First-principles data

Within r2SCAN, Cl-decorated O vacancy near the interface of amorphous SiO2 on amorphous InGaZnO4 (interface model 2) (in the amorphous SiO2, 0.4 Å away from interface 1) (remark: one site in one model; includes a wider rearrangement of the stack; not checked against measurements) is found to have a ΔE_pass relative to Cl2 molecules, E_F at mid-gap of a-InGaZnO4 (negative = exothermic) of -3.14 eV and an E_reaction (passivation by HCl, −1/2 H2) at E_F = E_midgap of a-InGaZnO4, negative for exothermic of -2.17 eV.